Calculated properties

MnMgF4 in #65, neutral Mg-on-Mn antisite defect (MgMn), supercell size: 24 atoms by PBE → theoretical maximum bandgap in the neighbourhood of the Fermi energy 2.563 eV, theoretical HOMO-LUMO gap 2.563 eV
SiGe in #187 by PET-MAD-S 1.6 (machine-learned potential) → formation energy per atom 0.0 eV atom⁻¹
ZrTi3Te4P2, sheet by LDA (remark: doubtful: it includes the strain energy of another functional's geometry) → formation energy per atom -1.0 eV atom⁻¹
B3PAsSb in #156, (11-20) face, d_slab = 5.1 Å by WC → work function 5.3 eV
Ta3Sn in Pm-3n, In substituting for Sn, 25% In by revTPSS (remark: doubtful) → electronic density of states near the Fermi level (within about 0.4 eV) 0.994 states/eV per atom
Sn4SrBa3O12 in #111 by rigid-ion Morse (force field) (remark: doubtful) → mean atomic volume 14 A^3/atom
W2NbSi6 in #12 by PET-OMAD-S (machine-learned potential) → frequency of the lowest Γ-point optical mode (negative values denote imaginary frequencies) 152.7 cm^-1
Cd3SSe2 in #119 by r2SCAN+D3(BJ) (remark: doubtful: it includes the strain energy of another functional's geometry) → formation energy per atom -0.8 eV atom⁻¹
lanthanum yttrium oxide (LaYO3) in #164 by LDA → formation energy per atom -3.8 eV atom⁻¹
NbScSi4 in #22, (110) face, d_slab = 4.2 Å by PBE → electronic density of states near the Fermi level (within about 0.2 eV) 0.617 states/eV per atom
fcc gold, (001) face, d_slab = 8.3 Å by r2SCAN → electronic density of states near the Fermi level (within about 0.2 eV) 0.268 states/eV per atom
GeSi3C3Sn in P3m1, (11-20) surface, 8.3 Å film by PBE → ionisation energy 4.3 eV
titanium aluminide (TiAl) in #12, (010) face, d_slab = 13.2 Å by r2SCAN → specific surface energy 2.0 J/m²
CdAuMg2 in #225 by WC → electronic density of states near the Fermi level (within about 0.2 eV) 0.284 states/eV per atom, Fermi velocity averaged over the Fermi surface 12.81 10⁵ m/s
SnCs2Br3I3 in #42, Te replacing Br (TeBr) (site 2 of 2), 1 in every 12 substituted by r2SCAN+rVV10 → total spin moment per cell 1 μB, largest local magnetic moment (spin contribution) 0.414 μB
zinc-blende GaN in F-43m, (110) surface, 9.7 Å film by vdW-DF-cx → theoretical E_g 1.4 eV [lab value: bulk GaN (zincblende, F-43m): band gap 3.3 eV (0 K)]
LiNa3H4 in #221 by PBEsol → compression modulus 27 GPa
Ge in Ia-3, neutral Ge vacancy, 32-atom cell by PBEsol → electronic density of states near the Fermi level (within about 0.4 eV) 0.243 states/eV per atom
Sn3Co2Fe in #51 by PBE → formation energy per atom -0.1 eV atom⁻¹
silicon carbide (SiC) in #194, (10-10) face, d_slab = 9.9 Å by PBEsol → specific surface energy 3.3 J/m² [lab value: SiC (hexagonal, P63mc): mean surface energy 3 J/m²]
Nb4VTaN6 in #189 by PET-MAD-S 1.6 (machine-learned potential) → formation energy per atom -1.4 eV atom⁻¹
AlMg in #166 by PBEsol → electronic density of states near the Fermi level (within about 0.4 eV) 0.426 states/eV per atom, G_VRH 24.40 GPa, Hill-averaged Young's modulus 63.83 GPa, c11 85.18 GPa, c12 39.70 GPa, c13 38.18 GPa
ZnAg6Mg in #123, Cd replacing Mg (CdMg), 1 in every 4 substituted by PBEsol → energy of substitution 0.5 eV
NaMnP in P4/nmm, (100) surface, 5.6 Å film by r2SCAN → work function 2.9 eV